Simulation summary

* Na3As-type Na₃Sb: r²SCAN+rVV10 conduction-band effective mass 0.13 m_0
* Au₃YCa₂ (Cmmm): r²SCAN number of electrons in occupied 4d states per Y atom 2.3, E_F-referenced center of mass of the occupied Y 4d partial DOS -2.51 eV, number of electrons in occupied 5d states per Au atom 9.7, E_F-referenced center of mass of the occupied Au 5d partial DOS -4.81 eV
* CrZnP₂O₇ (P1̄): r²SCAN+U electron effective mass at 3° from the normal to the bc plane 0.50 m_0, electron effective mass m_e* (20° off the b-axis) 0.51 m_0, electron effective mass at 11° from [011̄] 0.62 m_0
* Ga₅Pt₂ (C2/c): r²SCAN imaginary dielectric function ε_2 (interband only) at 3 eV 18, imaginary dielectric function ε_2 (interband only) at 5 eV 6.7
* K3Nd2SbTe6 (C2/m): r²SCAN+rVV10 shifted to the HSE06 gap n(589 nm, E ⊥ ab) 2.93, a-axis refractive index at 589 nm 3.57, refractive index at 589 nm for light polarized along b 3.58
* Hf2ZrCo (Pnma): r²SCAN magnetization M 0.00 μB/atom
* AlNi₂Y₂ (Immm): r²SCAN EFG tensor eigenvalue V_zz for Al 1.83 ×10²¹ V/m², asymmetry parameter of the electric field gradient at Al 0.62, abs(C_Q) for Al 6.47 MHz, frequency of the uppermost Al NQR line 1.82 MHz
* AmPuRa₂O₆ (Fm3̄m): r²SCAN energy offset ΔE to the next same-spin valence band 0.00 eV
* Ga₃ZnMg₂ (Cm): r²SCAN reflectance at 450 nm 74 %, reflectance at 550 nm 70 %, reflectance at 633 nm 68 %, reflectance at 650 nm 68 %
* Sc₅La₃ (Cmmm): r²SCAN Bader volume averaged over La sites 33.1 Å³, Bader volume averaged over Sc sites 26.5 Å³
* C₃H₃CuN₂ (P2₁/c): r²SCAN+rVV10 number of electrons in occupied 3d states per Cu atom 9.6, occupied Cu 3d band center relative to the valence band maximum -1.45 eV, number of electrons in occupied 2p states per C atom 2.7, occupied C 2p band center relative to the valence band maximum -5.87 eV, number of electrons in occupied 2p states per N atom 3.7, occupied N 2p band center relative to the valence band maximum -5.13 eV
* Ca₂Cs₃I₇ (I4/mmm): r²SCAN+SOC energy separation of the spin-split valence bands 0.00 meV, valence-band spin-splitting coefficient α 0.00 eV Å, spin splitting Δ_CB 0.00 meV, CB spin-splitting coefficient α 0.00 eV Å
* arsenolamprite (As): r²SCAN+rVV10 As–As nearest-neighbor distance 2.47 Å
* RuCo₅ (Cm): r²SCAN enthalpy of formation 0.11 eV/atom
* Ga₃Zn₄La (P4/mmm): r²SCAN ⟨ε_2^inter⟩ (800–2500 nm) 30
* C₁₈H₁₂Br₂MnN₆ (P1̄): r²SCAN+rVV10 enthalpy of formation -0.06 eV/atom